Calculated properties

transition-state theory on optB88-vdW//r2SCAN+rVV10 predicts that the reaction Ru(dmbd)(CO)3 → Ru(dmbd)(CO)2* + CO* (Ru(dmbd)(CO)3 = tricarbonyl(2,3-dimethylbutadiene)ruthenium) at a full inhibitor layer of 3-hexyne (bound by hexyne → C6H9* + ½ H2; 2.8 per nm²) on TiN(100) (clean surface) (1.78 nm² cell, gas at 10 Pa) (remark: not checked against measurements; an unconfirmed saddle; its electronic state is in doubt; the product can fall back, so it assumes a further step that takes 1 s; with estimated vibrations) has a log10 of the net rate per site in s⁻¹ at 150 °C, ignoring competing reactions of -22.8, a log10 of the net rate per site in s⁻¹ at 250 °C, ignoring competing reactions of -21.5 and a log10 of the net rate per site in s⁻¹ at 350 °C, ignoring competing reactions of -20.7.

transition-state theory on rev-vdW-DF2//r2SCAN+rVV10 predicts that the reaction O-H* + Ru(EtCp)2 → O-Ru(EtCp)* + EtCpH (Ru(EtCp)2 = bis(ethylcyclopentadienyl)ruthenium) at a full inhibitor layer of 1,3-diisopropylimidazol-2-ylidene (bound by IiPr + H* → C9H17N2*; 0.7 per nm²) on a-SiO2 with an OH site density of 4.1 sites/nm² (1.45 nm² cell, gas at 10 Pa) (remark: not checked against measurements; one patch of a glass that a learned potential made; the product can fall back, so it assumes a further step that takes 1 s; the slab has a lower form; with estimated vibrations) has a log10 of the net rate per site in s⁻¹ at 150 °C, ignoring competing reactions of -16.9, a log10 of the net rate per site in s⁻¹ at 250 °C, ignoring competing reactions of -16.3 and a log10 of the net rate per site in s⁻¹ at 350 °C, ignoring competing reactions of -14.1.

transition-state theory on optB88-vdW//r2SCAN+rVV10 gives the reaction [C5H6N]* + Ru(tmm)(CO)3 → [C5H6N]Ru(tmm)(CO)2* + CO (Ru(tmm)(CO)3 = tricarbonyl(trimethylenemethane)ruthenium) at a full inhibitor layer of pyridine (bound by pyridine + H* → C5H6N*; 1.4 per nm²) on a-TiO2 with an OH site density of 4.1 sites/nm² (1.46 nm² cell, gas at 10 Pa) (remark: not checked against measurements; a product has no bond to the surface, and might desorb; from a constrained structure, not a true saddle; one patch of a glass that a learned potential made; other bonds change too; the reference layer relaxed to a lower form; with estimated vibrations) a log10 of the net rate per site in s⁻¹ at 150 °C, ignoring competing reactions of -19.0, a log10 of the net rate per site in s⁻¹ at 250 °C, ignoring competing reactions of -15.5 and a log10 of the net rate per site in s⁻¹ at 350 °C, ignoring competing reactions of -13.0.

transition-state theory on HSE06-D3(BJ)//r2SCAN+rVV10 predicts that the reaction O-H* + Hf(NMe2)4 → O-Hf(NMe2)3* + HNMe2 (Hf(NMe2)4 = tetrakis(dimethylamido)hafnium) at a full inhibitor layer of bis(dimethylamino)dimethylsilane (bound by SiMe2(NMe2)2 + H* → SiC4H12N* + C2H7N; 1.4 per nm²), less one molecule per cell, on OH-covered Cu2O(100) (5.6 bridging OH per nm²), a model for native Cu oxide (1.43 nm² cell, gas at 10 Pa) (remark: not checked against measurements; an unconfirmed saddle; the separated products may be too high; with estimated vibrations) has a log10 of the net rate per site in s⁻¹ at 150 °C, ignoring competing reactions of 4.1, a log10 of the net rate per site in s⁻¹ at 250 °C, ignoring competing reactions of 4.1 and a log10 of the net rate per site in s⁻¹ at 350 °C, ignoring competing reactions of 4.0.

transition-state theory on r2SCAN+rVV10 gives the reaction [C5H7O2]* + Hf(OtBu)4 → OtBu* + [C5H7O2]Hf(OtBu)3 (Hf(OtBu)4 = tetrakis(tert-butoxo)hafnium) at a full inhibitor layer of acetylacetone (enol) (bound by Hacac + NH2* → C5H7O2* + NH3; 3.4 per nm²) on amorphous Si3N4 with 4.3 NH2 and 4.3 NH per nm² (1.16 nm² cell, gas at 10 Pa) (remark: not checked against measurements; crowded by its periodic images; from a constrained structure, not a true saddle; its edge-sharing tetrahedra may be unusually reactive; one patch of a glass that a learned potential made; the final products' energy is unknown; the slab has a lower form; with estimated vibrations) a log10 of the net rate per site in s⁻¹ at 150 °C, ignoring competing reactions of -79.8, a log10 of the net rate per site in s⁻¹ at 250 °C, ignoring competing reactions of -65.9 and a log10 of the net rate per site in s⁻¹ at 350 °C, ignoring competing reactions of -56.4.

transition-state theory on rev-vdW-DF2//r2SCAN+rVV10 predicts that the reaction [C4H9S]* + Ru(EtCp)(NC4H4) → EtCp* + [C4H9S]Ru(NC4H4) (Ru(EtCp)(NC4H4) = (ethylcyclopentadienyl)(pyrrolyl)ruthenium) at a full inhibitor layer of butanethiol (bound by BuSH → C4H9S* + ½ H2; 5.7 per nm²) on bare Ru(0001) (1.57 nm² cell, gas at 10 Pa) (remark: not checked against measurements; a structure isn't fully relaxed; an inhibitor lifts off the surface, over an unknown barrier; from a constrained structure, not a true saddle; its electronic state is in doubt; the final products' energy is unknown; with estimated vibrations) has a log10 of the net rate per site in s⁻¹ at 150 °C, ignoring competing reactions of -69.4, a log10 of the net rate per site in s⁻¹ at 250 °C, ignoring competing reactions of -56.4 and a log10 of the net rate per site in s⁻¹ at 350 °C, ignoring competing reactions of -47.5.

transition-state theory on optB88-vdW//r2SCAN+rVV10 predicts that the reaction [O]* + MoCp2H2 → H* + [O]MoH(C5H5)2 (MoCp2H2 = bis(cyclopentadienyl)dihydridomolybdenum) at a full inhibitor layer of acetic acid (bound by AcOH → C2H3O* + O* + ½ H2; 3.9 per nm²), less one molecule per cell, on clean Mo(110) surface (1.54 nm² cell, gas at 10 Pa) (remark: not checked against measurements; a spectator ligand has slipped on or left its metal; from a constrained structure, not a true saddle; with estimated vibrations) has a log10 of the net rate per site in s⁻¹ at 150 °C, ignoring competing reactions of -24.6, a log10 of the net rate per site in s⁻¹ at 250 °C, ignoring competing reactions of -17.0 and a log10 of the net rate per site in s⁻¹ at 350 °C, ignoring competing reactions of -13.4.

transition-state theory on rev-vdW-DF2//r2SCAN+rVV10 gives the reaction O-H* + HfCp(OMe)3 → O-Hf(OMe)3* + CpH (HfCp(OMe)3 = (cyclopentadienyl)trimethoxohafnium) at a full inhibitor layer of bis(dimethylamino)dimethylsilane (bound by SiMe2(NMe2)2 + H* → SiC4H12N* + C2H7N; 1.7 per nm²) on a-HfO2 with an OH site density of 6.7 sites/nm² (1.19 nm² cell, gas at 10 Pa) (remark: not checked against measurements; one patch of a glass that a learned potential made; with estimated vibrations) a log10 of the net rate per site in s⁻¹ at 150 °C, ignoring competing reactions of -14.5, a log10 of the net rate per site in s⁻¹ at 250 °C, ignoring competing reactions of -13.3 and a log10 of the net rate per site in s⁻¹ at 350 °C, ignoring competing reactions of -12.4.

transition-state theory on rev-vdW-DF2//r2SCAN+rVV10 predicts that the reaction HfCpCl3 → C5H4Cl3Hf* + H* (by C-H scission; HfCpCl3 = trichloro(cyclopentadienyl)hafnium) at a full inhibitor layer of acetylacetone (enol) (bound by Hacac → C5H7O2* + ½ H2; 2.7 per nm²) on clean W(110) surface (1.48 nm² cell, gas at 10 Pa) (remark: not checked against measurements; assumes that the H is carried off; with estimated vibrations) has a log10 of the net rate per site in s⁻¹ at 150 °C, ignoring competing reactions of -33.0, a log10 of the net rate per site in s⁻¹ at 250 °C, ignoring competing reactions of -27.0 and a log10 of the net rate per site in s⁻¹ at 350 °C, ignoring competing reactions of -22.9.

transition-state theory on r2SCAN+rVV10 gives the reaction HfCp(NMe2)3 → C11H22HfN3* + H* (by C-H scission; HfCp(NMe2)3 = (cyclopentadienyl)tris(dimethylamido)hafnium) at a full inhibitor layer of butylamine (bound by BuNH2 → C4H10N* + ½ H2; 6.1 per nm²) on bare Cu(111) (1.48 nm² cell, gas at 10 Pa) (remark: not checked against measurements; a surface atom is drawn up, over an unknown barrier; from a constrained structure, not a true saddle; the final products' energy is unknown; with estimated vibrations) a log10 of the net rate per site in s⁻¹ at 150 °C, ignoring competing reactions of -49.9, a log10 of the net rate per site in s⁻¹ at 250 °C, ignoring competing reactions of -40.9 and a log10 of the net rate per site in s⁻¹ at 350 °C, ignoring competing reactions of -34.7.

transition-state theory on ωB97M-V//r2SCAN+rVV10 predicts that the reaction Ru(tmm)(CO)2* + H2 → Ru(tmm)(CO)2(H2) (which leaves the surface) on AlN(0001), with NH2 on three in four of the top Al atoms and NH3 on the rest, carrying the product of Ru(tmm)(CO)3 → Ru(tmm)(CO)2* + CO (1.00 nm² cell, gas at 10 Pa) (remark: not checked against measurements; the polar slab has an unscreened field; the precursor's own reaction is doubtful) has a log10 of the net rate per site in s⁻¹ at 150 °C, ignoring competing reactions of -5.2, a log10 of the net rate per site in s⁻¹ at 250 °C, ignoring competing reactions of -3.3, a log10 of the net rate per site in s⁻¹ at 350 °C, ignoring competing reactions of -2.0 and a log10 of the net rate per site in s⁻¹ at 450 °C, ignoring competing reactions of -1.1.

transition-state theory on r2SCAN+rVV10 predicts that the reaction PCl3 → PCl2* + Cl* (opening one of the surface's Si-Ge bonds) on Si0.5Ge0.5(100)-(2×1), with one H on each dimer atom (1.22 nm² cell, gas at 10 Pa) (remark: this method missed its lab check on sticking probabilities; a lower path may exist; one random arrangement of the alloy; with estimated vibrations) has a log10 of the net rate per site in s⁻¹ at 150 °C, ignoring competing reactions of -12.6, a log10 of the net rate per site in s⁻¹ at 250 °C, ignoring competing reactions of -10.3, a log10 of the net rate per site in s⁻¹ at 350 °C, ignoring competing reactions of -8.6 and a log10 of the net rate per site in s⁻¹ at 450 °C, ignoring competing reactions of -7.5.